Computed values

r2SCAN+rVV10 run on HgCdS2 [P-4m2], neutral S vacancy, S-rich finished: defect formation energy = 1.9 eV
r²SCAN run on anticotunnite Mg2Si, V_Mg× center, 4c site (0.03, 0.25, 0.17), under Mg-rich conditions finished: defect formation energy = 1.4 eV
r²SCAN run on Bi2Al4O9 [Pbam], V_O× center, at (0.14, 0.07, 0), Wyckoff 4g, in the O-rich regime finished: defect formation energy = 5.0 eV
r²SCAN run on HfNb2C2 [Immm], neutral Hf vacancy, Hf-rich finished: defect formation energy = 6.0 eV
r2SCAN+rVV10 run on C14H20N2NaO2P [Cc], V_N× center, 4a position, fractional coordinates 0.45, 0.53, 0.14, nitrogen-rich environment finished: defect formation energy = 2.9 eV
r²SCAN run on alpha-Pt2Si, V_Pt× center, Pt-rich finished: defect formation energy = 1.8 eV
r²SCAN run on rock-salt MnN [Fm-3m], V_Mn× center, Mn-rich finished: defect formation energy = 1.9 eV
r2SCAN+rVV10 run on LaCuSb2 [P4/nmm], V_Cu× center, Cu-rich finished: defect formation energy = 0.3 eV
r²SCAN run on AgHg2AlS4 [I-42m], V_Al× center, Al-rich finished: defect formation energy = 5.5 eV
r²SCAN run on Ca2Ir2Si [C2/c], V_Ca× center, Ca-rich finished: defect formation energy = 2.7 eV
r²SCAN run on ZnCr2Se4 [Fd-3m], V_Se× center, Se-rich finished: defect formation energy = 3.1 eV
r²SCAN run on ZnWO4 [P2/c], neutral W vacancy, W-rich finished: defect formation energy = 14.0 eV
r2SCAN+U run on CuFeO(PO4) [Pnma], neutral P vacancy, P-rich finished: defect formation energy = 12.5 eV
r²SCAN run on SrBi6O4(PO4)4 [P-1], V_P× center, 2i site at (0.35, 0.4, 0.26), P-rich conditions finished: defect formation energy = 12.0 eV
r²SCAN run on ScZr4Se8 [R-3m], V_Sc× center, Sc-rich finished: defect formation energy = 2.7 eV
r²SCAN run on LaPdGa [Pnma], V_Pd× center, Pd-rich finished: defect formation energy = 2.2 eV
r²SCAN run on CrNb3S6 [P6322], V_S× center, S-rich finished: defect formation energy = 3.7 eV
r²SCAN run on Au4Al [P213], neutral Au vacancy, site 12b at 0.03 0.86 0.7, Au-rich finished: defect formation energy = 0.4 eV
r²SCAN run on Ba3W2O9 [R-3c], V_O× center, lattice site 18e, (x, y, z) = (0.85, 0, 0.25), at the O-rich chemical potential finished: defect formation energy = 4.6 eV
r²SCAN run on Ru2Si3 [Pbcn], V_Ru× center, 4c site (0, 0.04, 0.25), under Ru-rich conditions finished: defect formation energy = 3.7 eV
r²SCAN run on Nb4GaC2P [P-6m2], V_P× center, P-rich finished: defect formation energy = 2.8 eV
r²SCAN run on LiTaO3 [P-1], neutral O vacancy, site 2i at 0.46 0.76 0.11, O-rich finished: defect formation energy = 6.1 eV
r²SCAN run on Sc4SbSe2 [Cmcm], neutral Sc vacancy, site 4a at 0 0 0, Sc-rich (remark: Another defect let the crystal relax to a form that is 6 meV per atom lower, so the crystal may be unstable, though in a metal so small a gain may come from the sampling of k-points) finished: defect formation energy = 0.8 eV
r²SCAN run on HfO2 [Pca21], V_O× center, 4a position, fractional coordinates 0.23, 0.96, 0.75, oxygen-rich environment finished: defect formation energy = 6.6 eV
r2SCAN+rVV10 run on C16H12Ag2N8 [P-1], V_N× center, 2i site at (0.29, 0.54, 0.6), N-rich conditions finished: defect formation energy = 1.6 eV
r2SCAN+U run on alpha-MnMoO4-type CrVO4, Vac_Cr× center, at (0, 0.18, 0), Wyckoff 4g, in the Cr-rich regime finished: defect formation energy = 8.4 eV
r²SCAN run on Li2Y5In9 [P4/nmm], V_In× center, 2c site (0.25, 0.25, 0.88), under In-rich conditions finished: defect formation energy = 1.2 eV
r²SCAN run on LaZn3As3 [Pnma], V_Zn× center, 4c site (0.43, 0.25, 0.96), under Zn-rich conditions finished: defect formation energy = 1.1 eV
r²SCAN run on V3S4 [C2/m], Vac_S× center, 4i site at (0.12, 0, 0.45), S-rich conditions finished: defect formation energy = 3.7 eV
r2SCAN+U run on NiAl2O4 [Imma], V_O× center, 8i site at (0.22, 0.25, 0.01), O-rich conditions finished: defect formation energy = 6.5 eV
r²SCAN run on Ca2CuZn2P3 [P63/mmc], V_P× center, 4f position, fractional coordinates 1/3, 2/3, 0.07, phosphorus-rich environment finished: defect formation energy = 3.5 eV
r²SCAN run on TaPt2 [Cmcm], V_Pt× center, Pt-rich finished: defect formation energy = 2.0 eV